Calculations on tetragonal MgPt₉Zn₂ [P4/mmm] with r²SCAN yield a formation energy from the elements of -0.45 eV/atom. Calculations on Sr2CaPd3Sb4 [P-4m2] with r²SCAN+rVV10 yield a formation energy from the elements of -0.86 eV/atom. Calculations on orthorhombic BaCuP [Cmcm] with r²SCAN+rVV10 yield a formation energy from the elements of -0.87 eV/atom. Calculations on trigonal RbLaPuCl₆ [P3̄1c] with r²SCAN+rVV10 yield a formation energy from the elements of -2.48 eV/atom. Calculations on orthorhombic Ag₁₄AlSn [Amm2] with r²SCAN yield a formation energy from the elements of 0.01 eV/atom. Calculations on trigonal Zr₂IrZn₆ [P3̄m1] with r²SCAN yield a formation energy from the elements of -0.35 eV/atom. With r²SCAN, we obtain for tetragonal Ce₂RuRh₃P₄ [P4̄m2] a formation energy from the elements of -1.21 eV/atom. With r²SCAN, we obtain for Mg8Pd2Zn [C2/m] a formation energy from the elements of -0.31 eV/atom. Calculations on triclinic Cs₂Pu₃O₈(SeO₃)₂ [P1̄] with r²SCAN yield a formation energy from the elements of -2.19 eV/atom. With r²SCAN+rVV10, we obtain for monoclinic Cs₂PbS₂ [P2₁/c] a formation energy from the elements of -1.08 eV/atom. Calculations on monoclinic Sc₄GeTe₄ [C2/m] with r²SCAN+rVV10 yield a formation energy from the elements of -1.34 eV/atom. With r²SCAN, we obtain for rhombohedral Au₂GaSb [R3m] a formation energy from the elements of -0.07 eV/atom. Calculations on KMnMo2O8 [P-1] with r²SCAN+U yield a formation energy from the elements of -2.04 eV/atom. With r²SCAN+U, we obtain for monoclinic Sr₂LaNpO₆ [P2₁/c] a formation energy from the elements of -3.41 eV/atom. Calculations on orthorhombic Sc₅TeSe₄ [Immm] with r²SCAN yield a formation energy from the elements of -1.67 eV/atom. With r²SCAN, we obtain for triclinic Sr₄Hf₃TiO₁₂ [P1̄] a formation energy from the elements of -3.59 eV/atom. Calculations on orthorhombic TiPdAu₂ [Pmmn] with r²SCAN yield a formation energy from the elements of -0.48 eV/atom. With r²SCAN, we obtain for CaRu2CP [Cmcm] a formation energy from the elements of -0.58 eV/atom. With r²SCAN, we obtain for rhombohedral TiMo₇ [R3̄m] a formation energy from the elements of -0.08 eV/atom. With r²SCAN+rVV10, we obtain for hexagonal CePuH₂I₄ [P6̄m2] a formation energy from the elements of -1.32 eV/atom. Calculations on Rb2LiSrCl5 [Cmc21] with r²SCAN+rVV10 yield a formation energy from the elements of -2.45 eV/atom. Calculations on tetragonal NbPt₃Al₂ [P4/mmm] with r²SCAN yield a formation energy from the elements of -0.91 eV/atom. Calculations on triclinic Rb₆Be₈O₁₁ [P1̄] with r²SCAN yield a formation energy from the elements of -2.36 eV/atom. With r²SCAN, we obtain for tetragonal ScFePd₄Ga₂ [P4/mmm] a formation energy from the elements of -0.62 eV/atom.